{"formula": "HfSi(210) surface reaction SiBrI* → SiI* + Br* (Si-terminated slab, cell edges b < c < a)", "xc": "harmonic transition-state theory on r2SCAN+rVV10//rev-vdW-DF2", "remark": "the same calculation in rev-vdW-DF2 missed its lab check on barriers", "log10 of the forward rate constant in s⁻¹ (200 °C)": 11.1, "log10 of the forward rate constant in s⁻¹ (300 °C)": 11.4, "log10 of the forward rate constant in s⁻¹ (400 °C)": 11.6, "log10 of the backward rate constant in s⁻¹ (300 °C, per site at unit coverages)": 9.5}
{"formula": "a shorted capacitor of wurtzite Al0.86Sc0.14N (0001) between N-ended MoN(0001) electrodes", "case": "8 cation planes thick, ordered alloy with zigzag chains of the rarer cation, NiAs-type MoN strained to fit the film, abrupt single-domain model", "xc": "r2SCAN+rVV10", "remark": "not checked against measurements; an electrode reconstructed; sensitive to spin", "electric displacement field in the film's middle [μC/cm²]": 127.6}
{"formula": "diffusion of the Ni self-interstitial in bulk Pnma NiSi", "xc": "DFT (r2SCAN)", "remark": "this method missed its lab check; a path might leave an antisite behind", "migration barrier [eV]": 2.06}
{"formula": "amorphous In-Ga-Zn-O (In:Ga:Zn = 1:2:1)", "case": "Ga atom (bonded to 4 O; 2.89 Å from the defect) at an O vacancy holding one H (charge +1; as H on metal; the missing O was bonded to 1 In and 2 Ga; nearest metals Ga at 1.7 Å, In at 2.7 Å, Ga at 2.9 Å, Ga at 3.0 Å and Zn at 3.1 Å)", "xc": "DFT (r2SCAN)", "remark": "not checked against measurements; a learned potential made the glass; without the cell's charged background, about 0.2 eV higher per unit of positive charge; with the core hole its sign may differ", "initial-state Ga 1s binding-energy shift (relative to its element's mean in the defect-free film) [eV]": 0.26, "initial-state Ga 1s binding-energy shift (relative to the same atom without the defect) [eV]": 0.56}
{"formula": "vacuum-separated HfO2 (101) slab containing 5 cation planes and constructed from the tetragonal structure (space group P42/nmc)", "case": "top and bottom surfaces each with 3 NH3 added per 45 Å², Miller indices of the 3.6 × 3.6 × 5.2 Å cell", "xc": "PBEsol on r2SCAN+rVV10 geometries", "remark": "not checked against measurements; the bare film is only metastable; it may have no barrier to the lower form; only metastable", "energy change from the bare film (per NH3 taken up, negative if favorable) [eV]": -0.979}
{"formula": "CH3CH(ads) → CH2CH(ads) + H(ads) on HfN(100) with mixed Hf/N termination", "xc": "rev-vdW-DF2", "remark": "this method missed its lab check", "activation barrier from the adsorbed reactant [eV]": 0.56}
{"formula": "monoclinic ZrO2", "case": "Fe replacing Zr (FeZr), net magnetization 5 μB (q = -1), 4 μB (q = -2)", "xc": "HISS", "remark": "the host also self-traps holes; such values missed their lab check", "emission width at 0 K (hole capture at charge -2) [eV]": 0.58}
{"formula": "amorphous In-Ga-Zn oxide (In:Ga:Zn = 2:3:1)", "case": "O atom (bonded to 3 In and 1 Ga; to 2 In and 1 Ga without the defect; 2.76 Å from the defect) at interstitial H (charge -1; as a hydroxyl; nearest metals Ga at 2.5 Å, In at 2.7 Å, In at 2.8 Å, In at 3.0 Å and Ga at 3.0 Å)", "xc": "LAK on r2SCAN geometries", "remark": "such values missed their lab check; a learned potential made the glass; it may ionize in a larger cell; metals trap two of the electrons, and in HSE06 such forms are almost never as stable as charge +1", "quadrupole coupling C_Q of ¹⁷O [MHz]": -2.77}
{"formula": "amorphous In-Ga-Zn oxide (In:Ga:Zn = 1:3:6)", "case": "O atom (bonded to 4 Zn at 1.94 to 2.05 Å), defect-free, quenched sample 7", "xc": "HSE06 on r2SCAN geometries", "remark": "such values missed their lab check; a learned potential made the glass", "quadrupole coupling C_Q of ¹⁷O [MHz]": -1.81}
{"formula": "distorted cubic TaN(100) without adsorbates", "case": "C atom (bonded to 3 C) of intact adsorbed Pt(MeCp)Me3, surface coverage 0.65 nm⁻²", "xc": "r2SCAN ΔSCF on r2SCAN+rVV10 geometries", "remark": "its lab check passed, but had no case like this; the thin slab distorts; the surface is metastable, as it has a lower form; partly dissociated, with a bond stretched by over 18%; the slab is probably too thin, so it may be 0.4 eV off", "core-level C 1s binding energy (from the Fermi level, calibrated to one measured line) [eV]": 284.65}
{"formula": "clean Au(111)", "case": "ordered monolayer of the sulfonic acid C12H26O3S (R-SO3H → RSO3* + ½ H2, R = dodecyl), coverage 4.58 molecules nm⁻², 1 per surface cell", "xc": "optB88-vdW on rev-vdW-DF2 geometries", "remark": "not checked against measurements; without the herringbone reconstruction", "reaction energy per molecule (from the uncoated surface and the gas, negative if favourable) [eV]": -1.60}
{"formula": "4H-SiC", "case": "C-on-Si antisite next to a Si-site vacancy (CSi–VSi), lowest-energy structure taken separately for each charge", "xc": "DFT (r2SCAN)", "remark": "the spin is unsure; not checked against measurements", "lowest principal value of the elastic dipole (positive if it expands the crystal) (charge -1, Fermi level at the valence band top) [eV]": -13.3, "middle principal value of the elastic dipole (positive if it expands the crystal) (charge -1, Fermi level at the valence band top) [eV]": -11.7, "highest principal value of the elastic dipole (positive if it expands the crystal) (charge -1, Fermi level at the valence band top) [eV]": -3.8}
{"formula": "clean Pd(111)", "case": "O atom (bonded to C, and to Pd of the surface; accepting an H bond from O) of intact adsorbed acetylacetone (enol), surface coverage 0.95 nm⁻²", "xc": "PBEsol ΔSCF on r2SCAN+rVV10 geometries", "remark": "its lab check passed, but had no case like this", "core-level O 1s binding energy (from the Fermi level, calibrated to one measured line) [eV]": 530.42}
{"formula": "amorphous In-Ga-Zn-O (In:Ga:Zn = 5:1:6)", "case": "12 O atoms (those within 4 Å of the defect) at an O vacancy (charge 0; the missing O was bonded to 2 In and 2 Zn; nearest metals In at 1.6 Å, In at 1.9 Å, Zn at 2.3 Å, Zn at 2.7 Å and Zn at 2.9 Å)", "xc": "DFT (r2SCAN)", "remark": "not checked against measurements; a learned potential made the glass", "mean initial-state O 1s binding-energy shift (relative to the same atoms without the defect) [eV]": -0.01}
{"formula": "MoCl5 on GaN(0001) with the top Ga atoms 75% OH- and 25% H2O-covered", "case": "coverage 0.95 × 10¹⁴ cm⁻², molecular state", "xc": "r2SCAN+rVV10", "remark": "the slab has an unscreened polarization field; the surface is metastable, as it has a lower form; at best metastable, as a reacted form is lower in r2SCAN+rVV10; a bond of the surface opens", "shortest bond from adsorbate Mo to surface O [Å]": 1.83, "shortest hydrogen bond (O-H···Cl, from the surface's H to the acceptor) [Å]": 1.94, "largest change in Mo-Cl bond length on adsorption [Å]": 0.144}
{"formula": "fluorinated bixbyite In2O3(111), with 3.4 F per nm²", "case": "reaction In* + 3 F* + 2 NMe3(g) → In vacancy + InF3(NMe3)2(g) at a top In atom (originally bonded to 3 O and 3 F), 1.78 nm² cell", "xc": "RPBE//r2SCAN+rVV10", "remark": "not checked against measurements", "overall reaction energy per atom removed [eV]": 1.98}